First-principles data

[hybrid DFT (HSE06)] 4H-carborundum, boron–sulfur complex (BC–SC), 4H polytype, charge 0, spin 1/2, on the hexagonal site of C and the quasi-cubic site of C, about C1 symmetry, nucleus: C with 4 Si at 1.88 to 1.89 Å, 3.56 Å from the atom with the most spin (remark: probably depends on the cell's size): A_iso(¹³C) = 27.6 MHz, ¹³C anisotropic hyperfine parameter b (A∥ = a + 2b) = 0.16 MHz, Voronoi spin population of the atom = 0.005 electrons, integrated s spin density inside the atomic PAW sphere = 0.004 electrons
[r²SCAN on HSE06 geometries] cubic diamond (carbon), oxygen–tin complex (OC–SnC), charge +1, spin 1/2, about Cs symmetry, nucleus: C with 4 C at 1.53 to 1.55 Å, 2.35 Å from the atom with the most spin (remark: in a test radical the isotropic part was over 25% off the all-electron value): A_iso(¹³C) = 23.7 MHz, ¹³C anisotropic hyperfine parameter b (A∥ = a + 2b) = 3.18 MHz